Task: estimate the PBEsol ΔSCF on r²SCAN+rVV10 geometries result for a surface Zr atom (bonded to 6 O; 1.8 Å below the adsorbate-free surface's top heavy atom) beside reacted HfCp(NMe2)3 (turned into C11H24HfN3 (with H from the slab, on O)) on hydroxylated (-111) face of monoclinic-phase ZrO2 bearing 4.5 bridging OH groups per square nanometer (adsorption density 0.75 nm⁻²) (remark: its lab check passed, but had no case like this; its calibration, in a metal, may not carry over; other products may be lower; less sure, as electrons probably drifted into a level that the hole pulls down; less sure for a transition metal in a compound).
Answer: core-level Zr 3d5/2 binding energy (from the vacuum level of the adsorbate-free surface, calibrated to one measured line) 185.81 eV